Calculations on the (10-10) Pt3 Sc2 Sn1 surface (P-3m1) (slab thickness = 4.0 Å) with HSE06 (remark: doubtful: it includes the strain energy of another functional's geometry) yield a surface formation energy of 1.34 J/m2. Calculations on the (10-10) N3 Sc2 Zr1 surface (P-3m1) (slab thickness = 11.0 Å) with HSE06 (remark: doubtful: it includes the strain energy of another functional's geometry) yield a surface formation energy of 2.78 J/m2. With SOGGA, we obtain for the (0 1 0) Br3 In1 Mg1 surface (Pnma) (slab thickness = 7.8 Å) (remark: doubtful: it includes the strain energy of another functional's geometry) a surface formation energy of 0.20 J/m2. With sX-LDA, we obtain for the (1 1 0) Al2 Ir1 Rh1 surface (Fm-3m) (slab thickness = 6.3 Å) (remark: doubtful: it includes the strain energy of another functional's geometry) a surface formation energy of 2.21 J/m2. With HSE06, we obtain for the (1 1 0) Al1 Co2 Ga1 surface (Fm-3m) (slab thickness = 8.0 Å) (remark: doubtful: it includes the strain energy of another functional's geometry) a surface formation energy of 2.16 J/m2. With HSE06, we obtain for the (10-10) Rh2 Ta3 V3 surface (R32) (slab thickness = 8.0 Å) (remark: doubtful: it includes the strain energy of another functional's geometry) a surface formation energy of 3.10 J/m2. With HSE06, we obtain for the (11-20) C2 Ga1 Sb1 Sc4 surface (P-6m2) (slab thickness = 5.0 Å) (remark: doubtful: it includes the strain energy of another functional's geometry) a surface formation energy of 1.58 J/m2. Calculations on the (0 1 0) Au1 Co1 K2 O4 surface (Amm2) (slab thickness = 4.4 Å) with r²SCAN+rVV10 (remark: doubtful: it includes the strain energy of another functional's geometry) yield a surface formation energy of 0.27 J/m2. Calculations on the (0 1 0) Ba1 O5 Sr4 surface (C2/m) (slab thickness = 5.5 Å) with HISS (remark: doubtful: it includes the strain energy of another functional's geometry) yield a surface formation energy of 1.37 J/m2. Calculations on the (1 1 0) Ge4 Hf4 Ni1 surface (C2/m) (slab thickness = 10.4 Å) with PBEsol yield a surface formation energy of 2.25 J/m2. With HISS+SOC, we obtain for the (0 1 0) Li3 O4 Ta1 surface (C2/m) (slab thickness = 4.6 Å) (remark: doubtful: it includes the strain energy of another functional's geometry) a surface formation energy of 2.03 J/m2. Calculations on the (1 0 1) Ca5 Mg4 Y1 surface (P4/mmm) (slab thickness = 3.8 Å) with PBEsol yield a surface formation energy of 0.72 J/m2. Calculations on the (1 1 0) Ag2 Ru1 Sc3 surface (P4/mmm) (slab thickness = 9.2 Å) with r2SCAN yield a surface formation energy of 1.47 J/m2. Calculations on the (010) surface of CsLiCd3O4 (Cm) (5.6 Å film) with MACE-MPA-0 (machine-learned potential) yield a surface formation energy of 0.64 J/m2. With PBEsol, we obtain for the (11-20) surface of Sc4Au2CuGa (R-3m) (11.7 Å film) a surface formation energy of 1.31 J/m2. Calculations on the (11-20) Al4 Cu1 Ni2 surface (R-3m) (slab thickness = 8.1 Å) with HSE06 (remark: doubtful: it includes the strain energy of another functional's geometry) yield a surface formation energy of 1.58 J/m2.